amorphous multicomponent oxide with In, Ga and Zn cations in a mole ratio of 1:1:2, Zn atom (bonded to 4 O at 1.89 to 2.44 Å), quenched sample no. 5, free of defects by r2SCAN (remark: such values missed their lab check; a learned potential made the glass) => quadrupole coupling C_Q of ⁶⁷Zn 42.9 MHz, field-gradient asymmetry η 0.35